Simulation summary

## Cu2O (Pn-3m), Cl on O's site next to interstitial H, charge 0
r2SCAN meta-GGA results
Q_Cu (Bader, single atom at r = 1.9 Å from the defect centre): 0.43 e
Q_Cu (Bader, single atom at r = 2.2 Å from the defect centre): 0.48 e
Q_Cu (Bader, single atom at r = 2.3 Å from the defect centre): 0.48 e
Q_Cu (Bader, single atom at r = 2.5 Å from the defect centre): 0.40 e
⟨q_Bader⟩ over 2 Cu atoms at 3.2 Å from the defect centre: 0.56 e
Q_O (Bader, single atom at r = 3.5 Å from the defect centre): -1.09 e